Calculated properties

At the r2SCAN+rVV10//rev-vdW-DF2 level, AlH3Cl* dissociation to AlH2Cl* + H* on the RuAl(110) surface exposing both Al and Ru (remark: the same calculation in rev-vdW-DF2 missed its lab check; the slab's lower magnetic state isn't used) shows a forward activation barrier from the adsorbed reactant of 0.03 eV.

At the rev-vdW-DF2//r2SCAN+rVV10 level, CoCp2 adsorbed on bare GaAs(110) (coverage 0.74 per nm², intact) (remark: the same calculation in r2SCAN+rVV10 missed its lab check) shows an adsorption energy, defined as E(adsorbate/surface) − E(surface) − E(free adsorbate) of -0.91 eV.

At the HSE06-D3(BJ)//r2SCAN+rVV10 level, the reaction O-H* + WF6 → O-WF5* + HF (first ligand exchange) on hydroxylated bixbyite Y2O3(111) with 3.1×10¹⁴ cm⁻² bridging OH groups (1.94 nm² cell) (remark: not checked against measurements; other bonds change too) shows a reaction energy with both reactants and products at infinite separation of -2.46 eV, a ΔE_rxn from the separated reactants to the adsorbed products, prior to desorption of -3.41 eV and a product desorption energy of 0.95 eV.

According to HISS, the calcium–vacancy complex (Ca(Ga)–Vac(O)) in β-gallia (on the Ga site with 6 O neighbours at a mean 2.00 Å and the O site with 3 Ga neighbours at a mean 1.87 Å, net spin 1 μB at charge 0 and 0 μB at charge -1, in a metastable form at charge 0) (remark: one charge is never the lowest (negative U); the host also self-traps holes; such values missed their lab check) has a FWHM at 0 K of the luminescence from hole capture by a centre of charge -1 of 0.54 eV.

At the G0W0@ωB97X-D3(BJ)//ωB97X-D3(BJ) level, gaseous Cr(CO)4(CNMe) (name: tetracarbonyl(methyl isocyanide)chromium) (remark: not checked against measurements) shows a binding energy of occupied level 13 counted down from the HOMO, degenerate levels counted once of 16.9 eV, a binding energy of occupied level 14 counted down from the HOMO, degenerate levels counted once of 17.9 eV, a binding energy of occupied level 15 counted down from the HOMO, degenerate levels counted once of 18.3 eV, a binding energy of occupied level 16 counted down from the HOMO, degenerate levels counted once of 18.9 eV, a binding energy of occupied level 17 counted down from the HOMO, degenerate levels counted once of 18.9 eV and a binding energy of occupied level 18 counted down from the HOMO, degenerate levels counted once of 25.4 eV.

At the HSE06 ΔSCF level, an In atom (bonded to 5 O at 2.06 to 2.19 Å; 3.3 Å from the defect's centre; 1.3 Å into the amorphous In2O3 from the interface) at an O vacancy with 2 La in place of 2 Hf beside it (charge 0; 1.6 Å into the amorphous HfO2 from the interface) in a stack of amorphous HfO2 on an amorphous In2O3 substrate (remark: atoms' shifts narrowly missed their lab check; one small model of the interface; includes a wider rearrangement of the stack) shows a ΔE_B(In 3d) relative to the same atom in the defect-free system of 0.30 eV.

According to r2SCAN+rVV10, the reaction 1/2 Cl2(g) → Cl(surface) on initially bare Ru(10-10), after adsorbing 8.7 Cl per nm² (0.92 nm² cell) (remark: this method missed its lab check; r2SCAN+rVV10's magnetism here may be an artefact) has an average ΔE of reaction over the coverage range from zero to the present coverage of -2.60 eV and a mean energy change of the reaction on going from 6.5 nm⁻² to this coverage of -2.36 eV.

According to RPBE+D4, S diffusion along the coincidence interface of Ir(111) with two sheets of graphene (matched at 13:16 surface cells, rotated by 13.9°, graphene strained by -0.5% and -0.5%) (remark: the same calculation in r2SCAN missed its lab check; an idealized interface) has a sum of migration energy along [-101] and any defect formation energy of 0.85 eV, a sum of migration energy along [1-21] and any defect formation energy of 0.85 eV, a minimum activation energy over directions, referenced to bulk diffusion of -2.74 eV and a Q_gb,min − Q_bulk + E_seg of -6.14 eV.

According to ωB97M-V//ωB97X-D3(BJ), the gas-phase reaction of Ti(CH3CH(CH3)O)4 with SiH4 to form Ti(CH3CH(CH3)O)3(SiH3) and CH3CH(CH3)OH has an Eckart tunnelling factor κ at 100 °C for the highest TS of 2, an Eckart tunnelling factor κ at 200 °C for the highest TS of 1.5, an Eckart tunnelling factor κ at 300 °C for the highest TS of 1.3 and an Eckart tunnelling factor κ at 400 °C for the highest TS of 1.2.

At the HSE06 ΔSCF on r2SCAN+rVV10 geometries level, a C atom (in C4H10Al; bonded to 2 H, C and Al) of reacted AlEt3 (split into C4H10Al (on Hf and O) and C2H5 (on Hf)) on HfO2(001) (monoclinic, clean surface) (coverage 0.95 per nm²) (remark: its lab check passed, but had no case like this; the surface is metastable, as it has a lower form; other products may be lower) shows a binding energy E_b of the carbon 1s level with respect to the vacuum level of the surface without adsorbates (calibrated to one measured line) of 288.86 eV.

According to LAK with a full core hole on r2SCAN geometries, an O atom (of a hydroxyl; neighbours In at 2.23 Å (which has 5 O), In at 2.25 Å (5 O), In at 2.29 Å (6 O); H at 0.993 Å; 0.99 Å from the defect) at interstitial H (charge +1; as a hydroxyl; nearest metals Zn at 2.3 Å, In at 2.6 Å, In at 2.7 Å, In at 2.8 Å and In at 3.0 Å) in amorphous In-Zn oxide (In:Zn = 2:1) (1 eV broadening, energy scale calibrated to ZnO's measured peak) (remark: not checked against measurements; a learned potential made the glass) has a peak absorption cross section at the oxygen K edge (1st peak out of 2) of 0.85 Mb and a σ_abs at O K-edge peak 2 of 2 of 1.30 Mb.

At the rev-vdW-DF2 level, an ordered monolayer of the carboxylic acid C13H23F3O2 (R-COOH → RCOO* + H*, R = 12,12,12-trifluorododecyl, H* on a surface anion) on clean wz-ZnO(10-10) surface (remark: this kind of calculation missed its lab check) shows a most stable coverage by energy per molecule (among 2.39, 2.98 and 3.98) of 2.98 molecules/nm².

At the r2SCAN+rVV10 level, the W monomer on Cu(100) with a quarter of the first-layer atoms replaced by Ag (remark: this method missed its lab check on metal adatoms; the adatom is metastable, as it's lower once it enters or rearranges the surface; the added element's arrangement is assumed) shows an adsorption energy relative to the free atom (negative = bound) of -3.278 eV.

According to transition-state theory on r2SCAN+rVV10, the reaction Si-O + NH3 → Si-NH2 + H-O of one molecule with one Si-O bond in HfSiO4 with an amorphous structure (at one 1.59 Å bond picked for a low transition state, with the attacked Si bonded to 4 O, and the leaving O to 1 Si and 1 Hf at an angle of 117° to the bond) (remark: not checked against measurements; a learned potential made the glass; other bonds change too; the search is unsure in glasses with a metal; includes the molecule's move from another atom, where it may react more easily; the attacked bond doesn't fully break; no tunnelling or back reaction) has a log₁₀ of the elementary-step rate constant in s⁻¹ once the molecule has reached the bond, at 400 °C of 0.5 and a log₁₀ of the elementary-step rate constant in s⁻¹ once the molecule has reached the bond, at 900 °C of 5.7.

According to ωB97X-D3(BJ), the pre-reaction complex of the gas-phase protonolysis MoO2I2 + CH3CH(CH3)OH → MoO2(CH3CH(CH3)O)I + HI (singlet) has an interatomic distance R(Mo-I) for the bond cleaved during the reaction of 2.65 angstrom, a Mo-I Mayer bond order (bond broken by the reaction) of 0.99, an interatomic distance R(H-O) for the bond cleaved during the reaction of 0.97 angstrom, a H-O Mayer bond order (bond broken by the reaction) of 0.93, a Mo-O bond distance (bond that forms during the reaction) of 2.35 angstrom and a MBO of the Mo–O bond that forms in the reaction of 0.23.

According to r2SCAN with HSE06 band edges, Ca on Ti's site in cubic SrTiO3 [Pm-3m] (remark: the host's gap is unsure; the carriers probably lie mostly on the host's atoms) has a transition level ε(0/2−) measured from the VBM of 0.67 eV and a transition level ε(0/2−) measured down from the CBM of 2.66 eV.